Calculated properties

Task: estimate the HSE06 on r²SCAN geometries result for a Ga atom (bonded to 5 O at 1.84 to 2.11 Å) in amorphous indium gallium zinc oxide with an atomic ratio of In:Ga:Zn = 1:4:1 (defect-free, quenched sample 6) (remark: such values missed their lab check; a learned potential made the glass).
Answer: C_Q (e²qQ/h) of ⁷¹Ga 20.5 MHz